Crystal & Symmetry & Case & Method & Result \\
\hline
h-BN & P63/mmc & Mg on B's site next to a vacancy of N, at the measured lattice, charge -1, spin 1/2, about Cs symmetry, nucleus: N with 3 B at 1.47 Å and 1 Mg at 2.34 Å, 4.09 Å from the atom with the most spin & PBEsol on HSE06 geometries & isotropic ¹⁴N hyperfine coupling a 3.59 MHz; axial ¹⁴N hyperfine coupling b (A∥ = a + 2b) 0.57 MHz; quadrupole coupling eQVzz/h of ¹⁴N 0.18 MHz; net spin on the atom (in its Voronoi cell) 0.011 electrons \\
gallium nitride (GaN) & - & Ca dopant on a Ga site, charge +1, spin 1, about Cs symmetry, nucleus: N with 4 Ga at 1.93 to 1.96 Å, 2.91 Å from the atom with the most spin, mean of 2 alike & hybrid DFT (HSE06) & isotropic ¹⁴N hyperfine coupling a 1.91 MHz; axial ¹⁴N hyperfine coupling b (A∥ = a + 2b) 1.89 MHz; quadrupole coupling eQVzz/h of ¹⁴N 0.35 MHz; field-gradient asymmetry η 0.34; net spin on the atom (in its Voronoi cell) 0.067 electrons; net s spin on the atom (in its PAW sphere) 0.002 electrons \\
aluminum nitride (AlN) & - & Ca dopant on an Al site next to a Li dopant on an Al site, charge 0, spin 1/2, about C1 symmetry, nucleus: N with 4 Al at 1.88 to 1.90 Å, 3.49 Å from the atom with the most spin & DD-PBE0 on HSE06 geometries & isotropic ¹⁴N hyperfine coupling a 5.06 MHz; axial ¹⁴N hyperfine coupling b (A∥ = a + 2b) 1.55 MHz; quadrupole coupling eQVzz/h of ¹⁴N 0.18 MHz; net spin on the atom (in its Voronoi cell) 0.027 electrons \\